Simulation summary

According to r2SCAN+rVV10, the (10-11) surface of Y8P3Te4S [R-3m] (ending in half a plane of Y over 2 Y and P2Te2) has a workfunction of 3.36 eV.
According to r2SCAN+rVV10, a (110) slab of ZnInGaSe₄ [I-4, #82] (terminated by half a plane of InSe₂ over Se) has an offset of occupied surface levels above the VB edge of 0.44 eV and a mean of the two principal surface stresses (tension positive) of 0.6 N/m.
According to r2SCAN with HSE06 band edges, H in an interstitial position (Hᵢ) in stannite Cu₂ZnGeS₄ has a trap level Et − Ev (+/-) of 1.08 eV and a trap depth Ec − Et (+/-) of 0.56 eV.
At the HSE06 level, Hg vacancy in SrHg2O2Cl2 [P21/c] (site 4e at 0.4 0.67 0.37) shows a trap level Et − Ev (2+/+) of 0.89 eV, a trap depth Ec − Et (2+/+) of 2.19 eV, a trap level Et − Ev (-/2-) of 1.63 eV and a trap depth Ec − Et (-/2-) of 1.45 eV.
At the HSE06 level, H in an interstitial position (Hᵢ) in SrCu₂O₄ [I4₁/a, #88] shows a trap level Et − Ev (+/0) of 1.37 eV and a trap depth Ec − Et (+/0) of 0.95 eV.
At the r²SCAN level, a dilute Nb dopant in Mn₅SiB₂ [I4/mcm, #140] (remark: it replaces Mn; with a chemical potential of -0.09 eV for the replaced atom) shows a heat of solution with respect to the pure elemental solute of -0.17 eV.
At the HSE06 level, ordered FeTe₀.₅Se₀.₅ [P4mm, #99] shows a calculated monolayer band gap of 1.08 eV.
At the r2SCAN+rVV10 with HSE06 band edges level, Al-site Fe (FeAl) in Sr₃AlP₃ [Cmce, #64] (in the growth that favours it most) shows a ΔHf (EF = E_VBM + Eg/2) of 0.38 eV.
According to r2SCAN with HSE06 band edges, O-site F (FO) in KTlO₂ [R-3m, #166] (in the growth that favours it most) (remark: further charges may be stable) has a formation energy at the VBM for charge state +1 of -1.25 eV and a formation energy at the VBM for charge state 0 of 0.80 eV.
At the HSE06 level, Co on Ti's site in SrTiO3 [R-3c] (remark: By its imaginary polar vibration the perfect crystal would distort at 0 K, and these numbers are for the undistorted form) shows a trap level Et − Ev (0/-) of 0.76 eV, a trap depth Ec − Et (0/-) of 2.64 eV, a trap level Et − Ev (-/2-) of 1.71 eV and a trap depth Ec − Et (-/2-) of 1.69 eV.
At the r²SCAN level, WAl₁₂ [Im-3, #204] shows a formation energy of -0.07 eV atom⁻¹.
According to HSE06, F-site S (SF) in LiAuF₄ [C2/c, #15] (site 8f at 0.11 0.1 0.68) has a trap level Et − Ev (2+/+) of 1.08 eV, a trap depth Ec − Et (2+/+) of 3.26 eV, a trap level Et − Ev (+/0) of 2.06 eV, a trap depth Ec − Et (+/0) of 2.28 eV, a trap level Et − Ev (0/-) of 3.15 eV and a trap depth Ec − Et (0/-) of 1.18 eV.
According to r2SCAN+rVV10 with HSE06 band edges, P-site Ge (GeP) in CuP₁₀ [P-1, #2] (site 2i at 0.5 0.63 0.25, in the growth that favours it most) has a ΔHf (EF = E_VBM + Eg/2) of 0.62 eV.
At the r²SCAN level, a (111) slab of full-Heusler Co₂TiSn (terminated by half a plane of Ti over Co) shows an on-site magnetic moment μ of the outermost Co atoms of 1.37 μB.
At the r2SCAN with HSE06 band edges level, a Cu vacancy (VCu) in BaCu₂O₂ [I4₁/amd, #141] (in the growth that favours it most) (remark: further charges may be stable) shows a formation energy at the VBM for charge state +1 of 2.33 eV, a formation energy at the VBM for charge state 0 of 1.56 eV and a formation energy at the VBM for charge state -1 of 2.08 eV.
At the DD-RSH-CAM level, a N vacancy (VN) in C₂H₁₀N₂O₆P₂Zn₂ [P2₁/c, #14] shows a trap level Et − Ev (+/-) of 5.76 eV and a trap depth Ec − Et (+/-) of 4.09 eV.
At the r²SCAN level, a (001) slab of baddeleyite-type NbON [P2₁/c, #14] (terminated by N over O, from the bulk band edges) shows an electron affinity (EA) of 5.14 eV.
At the HSE06 level, the Ge–C complex (Ge_Si–Cᵢ) in 4H-SiC shows an E_bind (positive = bound) for Fermi level at the valence band maximum of -0.10 eV, an E_bind (positive = bound) for Fermi level in the middle of the gap of -0.18 eV, an E_bind (positive = bound) for Fermi level at the conduction band minimum of -0.20 eV and an E_bind (positive = bound) for neutral defects of -0.28 eV.
According to r²SCAN, Hf₂V₄Fe₃C₃ [C2/c, #15] has a volume per atom of 12.2 Å³ per atom.
At the r²SCAN level, the (100) surface of La3SbO3 [C2/m] (ending in O over La2Sb, from the bulk band edges) shows an ionization potential (IP) of 2.66 eV.
At the r2SCAN with HSE06 band edges level, Te on Mg's site in Mg3TeO6 [R3] (site 3a at 0 0 0.21) (remark: further charges may be stable) shows a trap level Et − Ev (2+/0) of 3.79 eV and a trap depth Ec − Et (2+/0) of 1.25 eV.
At the r2SCAN with HSE06 band edges level, O-site N (NO) in Ba₂ZnGe₂O₇ [P-42₁m, #113] (site 2c at 0 0.5 0.84) shows a trap level Et − Ev (3+/2+) of 0.17 eV, a trap depth Ec − Et (3+/2+) of 4.87 eV, a trap level Et − Ev (0/-) of 2.20 eV and a trap depth Ec − Et (0/-) of 2.84 eV.
According to HSE06, the Te self-interstitial (Teᵢ) in ordered ZnTe₀.₂₅Se₀.₇₅ [P-43m, #215] has a zero-phonon energy for electron capture at a centre of charge +1 of 1.66 eV, a dFC (electron capture, initial charge state +1) of 0.28 eV, a mean energy of the phonons coupled to electron capture by a center of charge +1 of 21 meV, a Huang–Rhys factor S (lower bound, electron capture, q = +1) of 12.9, a classical electron capture barrier for charge state +1 of 1.75 eV and a PL peak position for radiative electron capture by the +1 charge state of 1.39 eV.
At the HSE06 level, Nb on Ga's site in Ba2GaNbO6 [Fm-3m] shows a trap level Et − Ev (2+/+) of 3.69 eV, a trap depth Ec − Et (2+/+) of 1.12 eV, a trap level Et − Ev (+/0) of 3.90 eV, a trap depth Ec − Et (+/0) of 0.91 eV, a trap level Et − Ev (0/-) of 3.98 eV and a trap depth Ec − Et (0/-) of 0.83 eV.